Simulation summary

Formula & Space group & Theory & Remark & E$_f$ [eV/atom] \\
\hline
C$_{18}$H$_{10}$Cl$_2$O$_2$Se$_2$ & P-1, No. 2 & LDA & doubtful: it includes the strain energy of another functional's geometry & -0.10 \\